Task: estimate the r²SCAN+rVV10 result for CrSe7F48(0001) (R-3) (spin polarisation off).
Answer: surface energy 0.10 J/m2

Task: estimate the r²SCAN+rVV10 result for Sm2(CN2)3 (R-3c).
Answer: shear modulus 17 GPa and Young's modulus 48 GPa

Q: What does r²SCAN, against HSE06's band edges give for interstitial fluorine (F_i) in Sr2PtTiO6 (I4/m)?
A: The defect's acceptor level, above the valence-band top is 0.54 eV and the defect's deepest level, from the nearer band edge is 0.54 eV.

Task: estimate the r2SCAN meta-GGA result for TaRhGe (Pnma).
Answer: density 12.95 g/cm³, energy above competing phases 31 meV/atom, cohesive energy 6.32 eV/atom and states at Fermi level 0.17 per eV per atom

Q: What does r2SCAN meta-GGA give for NiIrSi (Pnma)?
A: The density is 12.66 g/cm³, the energy above competing phases is 48 meV/atom and the states at Fermi level is 0.65 per eV per atom.

Q: What does r2SCAN meta-GGA give for the (211) surface of Y4Ge3 (I-43d) (remark: on the first side of (211), C next to Y, H to Ge and Y)?
A: The barrier to splitting adsorbed CH4 in r2SCAN is 0.98 eV, the barrier to splitting gaseous CH4 in r2SCAN is 0.685 eV, the energy of CH4's fragments side by side in r2SCAN is 0.16 eV and the transition-state energy for splitting CH4 in r2SCAN is 0.68 eV.

Q: What does r²SCAN+rVV10 give for ZrNbAl6 (P4/mmm)?
A: The calculated band gap is 0.00 eV.

Task: estimate the RPBE result for Cu2MgSiSeS3(010) (Pmn21).
Answer: adsorption energy of C by RPBE 4.42 eV

Q: What does a fit to the RPA's screening (on r²SCAN's bands) give for CaZn4O5 (P3m1)?
A: The inverse range of the screening is 1.35 Å⁻¹.

Q: What does r2SCAN meta-GGA give for VMnGa8 (Pm-3m)?
A: The bulk modulus is 88 GPa.

Task: estimate the r2SCAN meta-GGA result for Sc3Sb2Te (P-3m1).
Answer: density 5.49 g/cm³, energy above competing phases 21 meV/atom, cohesive energy 4.45 eV/atom and states at Fermi level 0.36 per eV per atom

Q: What does r2SCAN meta-GGA give for Ba3MnNb2O9 (P-3m1)?
A: The formation energy is -3.07 eV/atom.

Q: What does r2SCAN meta-GGA give for Pd3Cd (I4/mmm)?
A: The density is 11.29 g/cm³, the energy above competing phases is -15 meV/atom, the cohesive energy is 3.64 eV/atom and the states at Fermi level is 0.54 per eV per atom.

Task: estimate the G0W0 from r²SCAN result for Ca2MoO5 (C2).
Answer: calculated excess of the least direct gap over the band gap by G0W0, before the exciton 0.00 eV

Q: What does r2SCAN meta-GGA give for Sc4N(24-1) (C2/c)?
A: The work function is 3.06 eV.

Task: estimate the r2SCAN meta-GGA result for FeVO4 (Cc).
Answer: density 4.58 g/cm³, energy above competing phases 54 meV/atom and cohesive energy 5.56 eV/atom
Measurements on FeVO4 (P-1) find a density of 3.68 g/cm³.